When Ga substituted at the Pd position in non-crystalline Pd80Si20 (mean over sites) is calculated with RPBE on r2SCAN geometries (remark: not checked against measurements; a learned potential made the glass), the substitutional formation energy referenced to bulk Ga and bulk Pd is -0.29 eV.
When substitutional Nb on the Ni site 0.7 Å below the Ni-terminated δ-Ni2Si(100) surface (axes b < a < c) is calculated with BEEF-vdW on rescaled rev-vdW-DF2 geometries (remark: the same calculation in rev-vdW-DF2 missed its lab check on pure metals; the clean slab may be magnetic; a host atom moved far off its site), the Nb-on-Ni substitutional formation energy E_form with chemical potentials from the elemental solids (Ni ferromagnetic) is 1.41 eV.
When TiN(100) with one Ti at 0.2 Å depth replaced by P (P relaxes off the site) is calculated with BEEF-vdW on rescaled rev-vdW-DF2 geometries (remark: the same calculation in rev-vdW-DF2 missed its lab check on pure metals), the ΔE_sub (P from PH3(g) − 3/2 H2(g), Ti to Ti(s)) is 3.43 eV and the energy of segregation from the corresponding site 4.2 Å deep to this site (negative if favorable) is -2.19 eV.
When Hf in place of one Ti atom in the top plane of the Si/Ti-terminated C54-TiSi2(131) surface (axes a < b < c) is calculated with rev-vdW-DF2 (remark: this method missed its lab check on pure metals), the reaction energy ΔE for host + Hf(s) → Hf-substituted host + Ti(s) is 0.16 eV and the energy of segregation from the corresponding site 4.6 Å deep to this site (negative if favorable) is -0.17 eV.
When Rh in place of one Al atom 1.1 Å below the Al-terminated Al3Ta(110) surface is calculated with r2SCAN+rVV10 on rescaled rev-vdW-DF2 geometries (remark: the same calculation in rev-vdW-DF2 missed its lab check on pure metals), the reaction energy ΔE for host + Rh(s) → Rh-substituted host + Al(s) is -0.06 eV and the energy of segregation from the corresponding site 4.0 Å deep to this site (negative if favorable) is -0.96 eV.
We ran BEEF-vdW on rescaled rev-vdW-DF2 geometries on Pd-doped stepped Ru(10-15) (one substitutional dopant in the top plane) (remark: the same calculation in rev-vdW-DF2 missed its lab check on pure metals) and found that its reaction energy ΔE for host + Pd(s) → Pd-substituted host + Ru(s) is -0.62 eV and its energy of segregation from the corresponding site 3.9 Å deep to this site (negative if favorable) is -1.18 eV.
When a single Nb dopant replacing a host atom 3.7 Å under the Cu(110) surface is calculated with rev-vdW-DF2 (remark: this method missed its lab check on pure metals), the reaction energy ΔE for host + Nb(s) → Nb-substituted host + Cu(s) is 1.17 eV.
We ran r2SCAN meta-GGA on P substituted at the Ru position in non-crystalline Ru46W28N26 (mean over sites) (remark: not checked against measurements; a learned potential made the glass; only 2 sites gave a value) and found that its substitutional formation energy referenced to bulk P and bulk Ru is -1.11 eV.
We ran rev-vdW-DF2 on Ag_Ru in RuAl(110) (Al/Ru-terminated, site depth 2.1 Å) (remark: this method missed its lab check on pure metals) and found that its reaction energy ΔE for host + Ag(s) → Ag-substituted host + Ru(s) is 0.48 eV and its energy of segregation from the corresponding site 4.2 Å deep to this site (negative if favorable) is -0.14 eV.
When a single Ta_Al defect 5.7 Å beneath the Al-terminated NiAl(100) surface is calculated with r2SCAN+rVV10 on rescaled rev-vdW-DF2 geometries (remark: the same calculation in rev-vdW-DF2 missed its lab check on pure metals; the clean slab may be magnetic), the reaction energy ΔE for host + Ta(s) → Ta-substituted host + Al(s) is 1.65 eV.
When Pt in place of one Ni atom 5.2 Å below the ferromagnetic Ni(100) surface is calculated with rev-vdW-DF2 (remark: this method missed its lab check on pure metals), the Pt-on-Ni substitutional formation energy E_form with chemical potentials from the elemental solids (Ni ferromagnetic) is -0.13 eV.
When W_Ti in TiSi(210) (Si/Ti-terminated, site depth 5.1 Å) (axes b < c < a) is calculated with r2SCAN+rVV10 on rescaled rev-vdW-DF2 geometries (remark: the same calculation in rev-vdW-DF2 missed its lab check on pure metals), the reaction energy ΔE for host + W(s) → W-substituted host + Ti(s) is 1.45 eV.
We ran RPBE on r2SCAN geometries on Re on Mo's site in amorphous MoN (mean over sites) (remark: not checked against measurements; a learned potential made the glass) and found that its substitutional formation energy referenced to bulk Re and bulk Mo is 1.00 eV.
We ran r2SCAN meta-GGA on Ga on Cu's site in amorphous Cu50Zr50 (mean over sites) (remark: not checked against measurements; a learned potential made the glass) and found that its substitutional formation energy referenced to bulk Ga and bulk Cu is -0.85 eV.
We ran BEEF-vdW on rescaled rev-vdW-DF2 geometries on In_Ti in Ti5Si3(0001) (Si/Ti-terminated, site depth 0.2 Å) (remark: the same calculation in rev-vdW-DF2 missed its lab check on pure metals) and found that its ΔE_sub (In from InH3(g) − 3/2 H2(g), Ti to Ti(s)) is -1.70 eV and its energy of segregation from the corresponding site 5.1 Å deep to this site (negative if favorable) is -1.63 eV.
We ran BEEF-vdW on rescaled rev-vdW-DF2 geometries on a single Rh_Si defect 5.3 Å beneath the Si-terminated ZrSi2(021) surface (axes c < a < b, Rh relaxes off the site) (remark: the same calculation in rev-vdW-DF2 missed its lab check on pure metals) and found that its reaction energy ΔE for host + Rh(s) → Rh-substituted host + Si(s) is 0.46 eV.